At the r2SCAN+rVV10 level, the band of the symmetric stretch of H bonded to Mo and Si (mixed with the antisymmetric stretch of H bonded to Mo and Si; 4 modes per cell) at the reacting site after the step Si2H6 → SiH3* + SiH3* on bare molybdenum (110) substrate (1.1 nm² per periodic cell) (remark: such values missed their lab check in r2SCAN+rVV10; the product may have lower forms) shows a harmonic freq. (intensity-weighted avg.) of 1512 cm^-1 and a ν̃_harm with H replaced by ²H of 1075 cm^-1.

According to RPBE on r2SCAN geometries, Na diffusing by the vacancy mechanism in tetragonal Nb-Al compound NbAl₃ (I4/mmm) (substituting for Al, as a complex with a vacant Al site) (remark: the same calculation in r2SCAN missed its lab check; an upper bound) has an activation energy for diffusion with a frozen-in vacancy concentration of 1.30 eV.

At the HSE06 ΔSCF on r2SCAN+rVV10 geometries level, an O atom (bonded to C, and to Hf of the surface) of intact adsorbed CO2 on fluorinated monoclinic HfO2(001), with 7.6 bridging F per nm² (coverage 0.95 per nm²) (remark: its lab check passed, but had no case like this; one of several forms of this termination; the surface is metastable, as it has a lower form) shows a BE(O 1s) relative to E_vac of the surface prior to adsorption (single-line experimental calibration) of 541.13 eV and an O 1s binding energy shift relative to the substrate peak of 4.65 eV.

At the rev-vdW-DF2 level, CH₃C(O)₂CHC(O)O/Rh(100) (remark: this method missed its lab check) shows a ΔE_form with CH₄, H₂O and H₂ gases as the energy reference of 4.49 eV.

At the G0W0 from r2SCAN + r2SCAN relaxation energies level, Te-site Ag (Ag_Te) in alpha-TeO₂ (remark: less sure for a partly filled d or f shell; the host's gap may be too narrow; a doubtful quasiparticle; not converged with the cell's size; not checked against measurements) shows a transition level (+1/-1) above E_v of 1.30 eV.

According to r²SCAN, a Sn–K defect pair (Sn_Si–Kᵢ) in alpha-quartz SiO₂ (P3₂21) (in the q = +1 charge state) (remark: such values missed their lab check) has an O 1s XPS binding energy shift from the pristine host (initial-state approximation, one atom 1.6 Å away from the defect center) of 1.05 eV, an O 1s XPS binding energy shift from the pristine host (initial-state approximation, one atom 1.8 Å away from the defect center) of 0.92 eV, an O 1s XPS binding energy shift from the pristine host (initial-state approximation, one atom 2.3 Å away from the defect center) of 0.89 eV, a Si 2p XPS binding energy shift from the pristine host (initial-state approximation, one atom 2.7 Å away from the defect center) of 0.90 eV, an initial-state O 1s core-level binding energy shift relative to the pristine crystal, averaged over 2 atoms at 3.1 Å from the defect center (lower value of 2 inequivalent site types at that distance) of 1.02 eV and an initial-state ΔE_B(O 1s) w.r.t. perfect crystal (one atom at r = 3.1 Å from defect center, higher-valued of 2 site types at this r) of 1.13 eV.

According to HSE06 ΔSCF, an O atom (bonded to 3 Hf at 2.03 to 2.11 Å; 2.5 Å from the defect's centre; 3.4 Å into the amorphous HfO2 from the interface) at interstitial O (charge -2; 2.8 Å into the amorphous HfO2 from the interface) in a stack of amorphous SiO₂ with an amorphous HfO₂ overlayer (remark: atoms' shifts narrowly missed their lab check; one small model of the interface; includes a wider rearrangement of the stack; atoms move off their sites) has an O 1s XPS peak shift toward higher binding energy from the average position inside the amorphous HfO₂ before the defect is introduced of -0.65 eV.

At the HSE06 ΔSCF on r2SCAN+rVV10 geometries level, an N atom (in C2H6N; bonded to 2 C, and to In of the surface) of the adsorbed product of the step Hf(NMe2)4 → Hf(NMe2)3* + NMe2* on clean InAs(110) (coverage = 0.64/nm2) (remark: its lab check passed, but had no case like this; the product may have lower forms) shows a BE(N 1s) relative to E_vac of the surface prior to adsorption (single-line experimental calibration) of 401.56 eV.

At the r²SCAN level, Cl on S's site next to Nb on W's site in 2H-WS2 (P63/mmc) (2H polytype, at the measured lattice, charge 0) shows a S Bader charge (mean of 3 atoms, 2.6 Å from defect centre) of -0.73 e, a W Bader charge (mean of 2 atoms, 2.6 Å from defect centre) of 1.32 e, a S Bader charge (mean of 3 atoms, 3.4 Å from defect centre) of -0.71 e, a W Bader charge (mean of 2 atoms, 3.4 Å from defect centre) of 1.33 e, a S Bader charge (mean of 2 atoms, 4.0 Å from defect centre) of -0.68 e and a W Bader charge (mean of 2 atoms, 4.1 Å from defect centre) of 1.34 e.

At the r²SCAN level, a Ga atom (bonded to 4 O; 2.86 Å from the defect) at interstitial H (charge -1; as a hydroxyl; nearest metals Ga at 2.3 Å, Zn at 2.5 Å, Zn at 2.8 Å, Ga at 2.9 Å and In at 2.9 Å) in amorphous In-Ga-Zn-O (In:Ga:Zn = 2:3:1) (remark: such values missed their lab check; a learned potential made the glass; it may ionize in a larger cell; metals trap two of the electrons, and in HSE06 such forms are almost never as stable as charge +1) shows a ⁷¹Ga quadrupolar coupling constant C_Q of -13.8 MHz and an asymmetry parameter η of the electric field gradient tensor of 0.67.

At the rev-vdW-DF2//r2SCAN+rVV10 level, hydroxylated MgO(111), with 13.1 bridging OH per nm², after replacing 13.1 OH per nm² by F (0.92 nm² cell) shows an E_vac(modified) − E_vac(unmodified), each relative to the potential deep in the slab of 4.12 eV.

According to ωB97M-V/SMD//B3LYP-D4 with no outer waters, the aqueous conversion of [Ta(C6H4O2)2(OH)(H2O)2] (pentagonal bipyramidal, singlet, ligand bound by 4 phenolic O) to [Ta(C6H4O2)(C6H5O2)(OH)2(H2O)] (octahedral, singlet, ligand bound by 3 phenolic O, protonated at phenolic O) (balanced by liquid water; ligand, in any protonation state: catecholate) (remark: not checked against measurements) has a standard Gibbs energy difference (products − reactants) at 25 °C of -3.5 kJ/mol.

According to rev-vdW-DF2, the band of the Si-H stretch of SiH bonded to Ge and two Si (one mode per cell) beside the reacting site before the step Si2H6(g) → Si2H5* + H* (at two bonded surface atoms (bare Ge and bare Ge)) on Si(110) surface with all other sites capped by H (1.3 nm² per periodic cell) has a harmonic normal-mode frequency of 2049 cm^-1.

According to ωB97M(2) with measured sublimation enthalpies and rev-vdW-DF2's formation energy of the solid, the reaction ScCp3(g) + SiH3CH3(g) → ScSi(s) + 43/14 CpH(g) + 9/14 CH4(g) (remark: the same calculation in ωB97M-V missed its lab check) has a ΔH(298 K) of reaction of 1.81 eV.

According to r2SCAN+rVV10, the reaction AsH2C(CH3)3(g) → AsHC(CH3)3* + H* (dissociative adsorption; AsHC(CH3)3 goes to the In atom and H to the P atom) at two bonded surface atoms (bare In and bare P) on clean (111)A surface of InP with 2×2 reconstruction (in-plane supercell area 1.80 nm²) (remark: this method missed its lab check on barriers) has an activation energy with respect to the adsorbed reactant of 0.91 eV, an E_TS − E(separated reactants) of 0.19 eV and a reverse reaction barrier of 1.15 eV.

At the ωB97M-V/SMD//B3LYP-D4 level, the intermediate in the aqueous cleavage of the Si-O bond of Si(CH3)2(OH)-OSiH3 (a cluster model of a low-k organosilicate) by HF2⁻ with NH4⁺ (3 further explicit waters, etchant at 1 mol/L, its parts already together, associative path; at this point: adduct) shows a Wiberg bond order between the central Si and the leaving O of 0.48, an IAO atomic charge at the Si centre of 1.69 e, an IAO charge q(O) of the leaving atom of -1.01 e and a Si-F Wiberg bond order (new bond) of 0.39.

At the r2SCAN+rVV10 level, graphene with an adsorbed Zn_6 cluster (no chemical reaction with the support) (remark: this method missed its lab check; a larger cell may hold a lower, longer shape) shows a flat-lying to heaped or upright conversion energy of -0.22 eV.

According to rev-vdW-DF2, CH₃CH(CH₃)OH* → CH₃CH(CH₂)OH* + H* on Ru(0001) already carrying 4.9 × 10¹⁴ C₂H₅/cm² (slab cell with a surface area of 1.02 nm²) (remark: the layer has a lower arrangement that the search missed; the search may have missed a lower arrangement of the layer) has a C-H bond length in the transition state (breaking bond) of 1.53 Å, a TS imaginary mode frequency with a frozen slab (absolute value) of 911 cm^-1, a net Bader charge on the adsorbate in the activated complex of -0.17 e and a ZPE correction to the forward barrier of -0.15 eV.

At the RPBE + harmonic transition-state theory on rescaled r2SCAN geometries and vibrations level, Cl migration by the interstitial mechanism in TaN (P-6m2) (at rest Cl takes a site of N and pushes that atom out, in the fastest direction, along [001], under 1 bar of Cl2, as if the solution stayed dilute and no compound formed) (remark: not checked against measurements; the small cell strains the interstitial, raising its energy; the small cell strains the saddle, raising its energy; a lower path may have been missed; reaching this path from the most stable site may cost more) shows a log₁₀[Φ/(atoms m⁻¹ s⁻¹)] at 100 °C of -155.2, a log₁₀[Φ/(atoms m⁻¹ s⁻¹)] at 400 °C of -78.3 and a log₁₀[Φ/(atoms m⁻¹ s⁻¹)] at 800 °C of -42.6.

At the HSE06 on r2SCAN+rVV10 geometries level, polar orthorhombic (Pca21) ZrO2 with Ba on 6.25% of the cation sites and Nb on 12.5% of the cation sites (stress-free, one quasi-random Zr26Nb4Ba2O64 cell, uniform polarization reversal with the polar and spacer layers swapping roles) shows a calculated energy band gap (at the transition state) of 4.14 eV.

At the r2SCAN with semicore states level, an O atom (bonded to 1 In and 3 Zn at 1.91 to 2.22 Å) in amorphous InZnO_x (In/Zn = 1/3) (quenched sample no. 6, free of defects) (remark: such values missed their lab check; a learned potential made the glass) shows a ¹⁷O QCC (C_Q) of -2.57 MHz.

At the r2SCAN+rVV10 level, the reaction Si-CH3 + H2S → Si-SH + CH4 of one molecule with one Si-CH3 bond in hydrogenated amorphous SiC with 42 atomic percent hydrogen (simulated as Si₄₀C₄₄H₆₀) (1.87 Å Si–C bond, the one site taken for a low TS, attacked Si neighbours 1 H and 3 C, leaving C neighbours 3 H and 1 Si, 107°, 112° and 114° to the bond) (remark: this method missed its lab check on reaction energies; the glass is a bond-switching model) shows a change in Gibbs free energy for reaction plus byproduct release to the gas at 1 bar per gaseous species and 25 °C of -0.70 eV, a change in Gibbs free energy for reaction plus byproduct release to the gas at 1 bar per gaseous species and 400 °C of -0.64 eV and a change in Gibbs free energy for reaction plus byproduct release to the gas at 1 bar per gaseous species and 900 °C of -0.55 eV.

According to HSE06, a Mo–F defect pair (Mo_In–Fᵢ) in c-In₂O₃ (minimum-energy configuration at every charge state) (remark: the supercell may bias an open shell's anisotropy; not checked against measurements) has a formation energy change ΔE_form of the defect in charge state 0 for a -1.5% hydrostatic change in cell volume of 23 meV, a strain-induced change in formation energy of the defect in charge state 0, most favourable orientation, (001) biaxial strain of -2% of 37 meV, a strain-induced shift in formation energy for the lowest-energy defect orientation, uniaxial stress along [110], -1% strain, q = 0 of -16 meV and a strain-induced shift in formation energy for the lowest-energy defect orientation, uniaxial stress along [110], +1% strain, q = 0 of -24 meV.

At the r2SCAN+rVV10 level, a shorted capacitor of polar (Pca21) Hf0.5Zr0.5O2 (001) between Ti-ended TiN(111) electrodes (8 cation planes thick, ordered alloy, rock-salt TiN strained to fit the film, abrupt single-domain model, polarization counted from cubic fluorite, with 1/2 H added for each outermost cation at its top interface, polarized toward the top interface, at the interface that the polarization points away from) (remark: not checked against measurements) shows a surface density of contacts between the film's O and the electrode's Ti of 22.7 per nm², a minimum distance between O in the film and Ti in the electrode of 2.07 Å, an average O–Ti contact length (O in the film, Ti in the electrode) of 2.15 Å, a surface density of contacts between the film's Zr and the electrode's Ti of 13.9 per nm², a minimum distance between Zr in the film and Ti in the electrode of 2.93 Å and an average Zr–Ti contact length (Zr in the film, Ti in the electrode) of 3.48 Å.